Compound; Symmetry; System; Functional; Remark; Result; lab value
Heusler GaNbNi₂(110) surface; -; -; r2SCAN meta-GGA; on (110), with the saddle 0.45 eV below the gas; barrier to splitting gaseous NH3 in r2SCAN 0.00 eV; -
Y31TcAg32; Im-3m; -; r2SCAN meta-GGA; -; volume 23.5 Å³/atom; -
Ba3B2N4; P212121; -; r2SCAN+rVV10; -; bulk modulus 62 GPa; -
Y2Te3; Fddd; temperature: 300; r2SCAN+rVV10; -; lattice thermal conductivity along c at 300 K by the Boltzmann equation in r2SCAN 2.75 W/(m K); -
CuScSi; P-62m, #189; -; r2SCAN meta-GGA; -; "density 4.90 g/cm³; energy above competing phases -46 meV/atom; cohesive energy 4.89 eV/atom; states at Fermi level 0.16 per eV per atom"; density = 4.85 g/cm³ (Fe2P type, X-ray density, X-ray powder diffraction)
SnAg₃Te₃; R-3, #148; -; r2SCAN meta-GGA; -; "density 7.06 g/cm³; energy above competing phases 34 meV/atom; cohesive energy 2.79 eV/atom; states at Fermi level 0.27 per eV per atom"; -
rock-salt CaO; Fm-3m; -; r2SCAN+rVV10; -; "density 3.41 g/cm³; cohesive energy 5.81 eV/atom"; density = 3.34 g/cm³ (cubic, 298 K), cohesive energy = 5.5 eV per atom (from formation heats)
NpSe₂Br₂; P-1, #2; -; r2SCAN+rVV10; -; "largest atomic moment 3.21 μB; magnetisation 0.00 T; lead of parallel spins over the best other order -16 meV per magnetic atom"; -